First-principles data

Ge1 Si5 Sn2 (space group Cm, No. 8) by MACE-MPA-0 (machine-learned potential) -> formation energy per atom 0.1 eV atom⁻¹